DFT results

crystal & space group & functional & remark & result \\
\hline
K$_{3}$Cr$_{3}$TiO$_{8}$ & R-3m & r²SCAN+U & - & atomic volume 12.7 Å3/atom \\
VSbO$_{2}$ & C2/m & r²SCAN+U & - & EFG tensor eigenvalue V$_{zz}$ for V -7.06 ×10²¹ V/m²; asymmetry parameter of the electric field gradient at V 0.39; magnitude of the V quadrupole coupling constant 8.88 MHz; highest-frequency V NQR line 1.87 MHz; EFG tensor eigenvalue V$_{zz}$ for Sb 37.8 ×10²¹ V/m²; asymmetry parameter of the electric field gradient at Sb 0.01 \\
Ti$_{5}$RhGa$_{6}$ & Immm & r²SCAN & - & unscreened Drude plasma energy 3.01 eV; minimum unscreened plasma energy over polarizations 2.76 eV; lowest bulk plasmon energy 16.24 eV; plasmonic quality factor −ε$_{1}$/ε$_{2}$ at 633 nm 0.05; total solar absorptance of an opaque surface 43 %; T$_{lum}$ (film thickness 10 nm) 25 % \\
CsSrNp2O7 & P4/mmm & r²SCAN & - & electron effective mass m* 2.60 m_0 \\
Sr$_{6}$Pt$_{2}$N & P2$_{1}$/c & r²SCAN & - & rigidity modulus 15.5 GPa; Young's modulus of elasticity 40.2 GPa; Poisson's ratio ν 0.29; crystal density 5.46 g/cm3; bulk modulus 31.7 GPa; universal elastic anisotropy index 0.52 \\
Ca$_{3}$La$_{2}$Sn$_{4}$ & P2$_{1}$/c & r²SCAN & - & energy above the hull (EAH) 0.0 meV atom⁻¹; cohesive energy 3.91 eV atom⁻¹; crystal density 5.14 g/cm3; DFT+SOC formation energy -0.895 eV atom⁻¹ \\
ZrNi$_{2}$Ga$_{4}$ & Pnma & r²SCAN & - & Drude plasma energy ħΩ_p 3.64 eV; root-mean-square Fermi velocity 4.25 ×10⁵ m/s; resistivity–mean free path product (ρλ) 17.2 ×10⁻¹⁶ Ω m²; smallest principal plasma frequency 1.41 eV; ħω_p (max) 5.30 eV; ρ$_{0λ}$ along the best axis 8.47 ×10⁻¹⁶ Ω m² \\
SrPdZnGa$_{2}$ & I-4m2 & r²SCAN & - & ρλ product along the least favorable axis 13.6 ×10⁻¹⁶ Ω m² \\
Ba$_{3}$Au$_{2}$Al$_{7}$ & R-3m & r²SCAN & metallic, and in good metals electrons carry most of the heat & B/G 1.64; P-wave velocity V$_{P}$ 4.14 km s⁻¹; transverse sound velocity 2.40 km s⁻¹; average sound velocity 2.66 km s⁻¹; Debye temperature (Θ$_{D}$) 276 K; minimum lattice thermal conductivity κ$_{min}$ 0.60 W m⁻¹ K⁻¹ \\
CrPaS4 & C2/c & r²SCAN & - & calculated min. direct gap 1.25 eV; calculated band gap in the presence of spin-orbit coupling 1.08 eV \\
La$_{7}$Ru$_{2}$Ga$_{2}$ & Imm2 & r²SCAN & - & La-5d N(E$_{F}$) per eV per La atom 0.63; La-4f N(E$_{F}$) per eV per La atom 0.066; Ru-4d N(E$_{F}$) per eV per Ru atom 0.20; Ga-4s N(E$_{F}$) per eV per Ga atom 0.012; Ga-4p N(E$_{F}$) per eV per Ga atom 0.28 \\
Cs3NaBe2F8 & P-3m1 & r²SCAN & - & ΔE$_{f}$ -3.29 eV atom⁻¹ \\
Rb$_{3}$Sc$_{3}$SnSe$_{8}$ & R-3m & r²SCAN+rVV10 & - & electron occupation of the 4p subshell per rubidium atom 6.0; rubidium 4p band centre (filled states only, valence band top at zero) -10.88 eV; electron occupation of the 3d subshell per scandium atom 1.6; electron occupation of the 5s subshell per tin atom 1.3; tin 5s band centre (filled states only, valence band top at zero) -7.40 eV; electron occupation of the 5p subshell per tin atom 2.0 \\
YCoNiGe2 & I-4m2 & r²SCAN & - & Y-4d N(E$_{F}$) per eV per Y atom 0.47; Co-3d N(E$_{F}$) per eV per Co atom 0.59; Ni-3d N(E$_{F}$) per eV per Ni atom 0.33; Ge-4s N(E$_{F}$) per eV per Ge atom 0.030; Ge-4p N(E$_{F}$) per eV per Ge atom 0.19 \\
YMnCo$_{4}$ & F-43m & r²SCAN & - & Y-4d N(E$_{F}$) per eV per Y atom 0.40; Mn-3d N(E$_{F}$) per eV per Mn atom 0.27; Co-3d N(E$_{F}$) per eV per Co atom 1.36 \\
Fe$_{4}$PdAl$_{5}$ & P4/mmm & r²SCAN & - & magnetic moment per atom 0.00 μB per atom \\